DFT results

MnCo2 (space group Cmcm), (010) surface, 6.3 Å film
functional: r²SCAN
theoretical energy gap: 0.00 eV

ordered Cd0.6Zn0.4S0.4Te0.6 (space group #8), neutral H at an interstitial site, 30-atom cell, from the pure elements
functional: r²SCAN+D3(BJ)-ATM
E_form: 1.24 eV

BiAlO3, (100) slab, about 8 Å thick (on the ordered crystal's own axes), with Y for the outermost Bi
functional: HSEsol
theoretical energy gap: 3.80 eV

HfO2 (space group Pca21)
functional: evGW0@r²SCAN
theoretical largest spacing between adjacent energy levels near the Fermi level: 6.399 eV
theoretical electronic gap between occupied and empty levels: 6.399 eV
measured: HfO2 (monoclinic, P21/c): band gap = 5.7 eV

ordered ZnSe0.125Te0.875 (space group #156), Al substituting for Zn (site 5 of 8), 1 in 24
functional: r²SCAN
remark: doubtful: the k-mesh, or the interpolation on it, may be too coarse
average distance from the dopant site to its 4 nearest neighbors: 2.673 Å

CaTi2Ga4 (space group #139), (100) slab, 6.8 Å film
functional: PET-OMat-S (machine-learned potential)
E_surf: 1.37 J m⁻²

SrPd4In6 (space group I-42m)
functional: PET-OMat-S (machine-learned potential)
Hill-averaged shear modulus GH: 28.49 GPa
Hill-averaged Young's modulus: 75.45 GPa
single-crystal elastic constant C11: 115.1 GPa
single-crystal elastic constant C12: 43.11 GPa
single-crystal elastic constant C13: 50.50 GPa
single-crystal elastic constant C33: 127.3 GPa

ordered In0.375Ga0.5Al0.125Sb (space group #8), neutral Al-on-Sb antisite (site 7 of 8), 48-atom cell, from the pure elements
functional: r²SCAN
E_form: 1.91 eV

Ti4C2AsP (space group #187)
functional: PET-OMat-S (machine-learned potential)
bulk modulus: 172 GPa

RbAgC2 (space group #123), (110) slab, 12.6 Å film
functional: PBEsol
theoretical energy gap: 2.44 eV

Ba2NiGe (space group R3m), neutral Ni vacancy, 28-atom cell
functional: r²SCAN
density of states within about 0.4 eV of the Fermi energy: 0.834 states/eV per atom

Pt2Cu (space group #63), (001) slab, 5.8 Å film
functional: r²SCAN+SOC
density of states within about 0.2 eV of the Fermi energy: 1.185 states/eV per atom

FeNi7 (space group #187), Ag substituting for Ni (site 1 of 4), 14.3% Ag
functional: WC
density of states within about 0.4 eV of the Fermi energy: 1.366 states/eV per atom
DOS spin polarization near EF: -63.47 %
cell spin magnetic moment: 6.271 Bohr magnetons
largest single-site spin moment (m_max): 2.510 Bohr magnetons

Ag5F4Br (space group #87), (100) slab, 3.9 Å film
functional: HSE06
theoretical energy gap: 2.37 eV

CoPS (space group #198), As substituting for S, 1 in 8
functional: r²SCAN
theoretical largest spacing between adjacent energy levels near the Fermi level: 1.130 eV
theoretical electronic gap between occupied and empty levels: 0.000 eV
measured: undoped CoPS (pyrite-type derivative, tetragonal): band gap = 0.4 eV (298 K)

ordered AlTeBr0.5I0.5 (space group #8), As substituting for Te (site 1 of 2), 1 in 12
functional: HSE06+D3(BJ)
theoretical largest spacing between adjacent energy levels near the Fermi level: 2.458 eV
theoretical electronic gap between occupied and empty levels: 0.000 eV

Hf2NbGa (space group #123), (110) slab, 4.9 Å film
functional: HSE06
remark: doubtful: it includes the strain energy of another functional's geometry
E_surf: 1.93 J m⁻²

ordered HgSe0.25S0.75 (space group #6)
functional: rev-vdW-DF2
remark: doubtful: the cell and its end members may not have kept one structure
mixing energy relative to HgS and HgSe in the Pnma structure: 3.871 meV per atom

La2Cu2Ga (space group #12)
functional: WC
density of states within about 0.4 eV of the Fermi energy: 0.901 states/eV per atom

Ba8Pd3P (space group R-3m), S substituting for P, 1 in 4
functional: PET-OMAD-S (machine-learned potential)
ΔE_sub: -1.57 eV

ErNi2Ge2 (space group #139)
functional: PBEsol
cell volume per atom: 15.6 Å^3/atom

NbNiSi (space group Imma), neutral Ni vacancy, 36-atom cell, from the pure elements
functional: PBEsol
E_form: 2.31 eV

Cu2InAlS4 (space group I-42m), (100) surface, 13.5 Å film
functional: HSE06
electron affinity: 3.74 eV

Sr2MgPd3Ge4 (space group P-4m2), neutral Mg-on-Pd antisite (5-fold site), 30-atom cell
functional: r²SCAN+SOC
density of states within about 0.4 eV of the Fermi energy: 0.441 states/eV per atom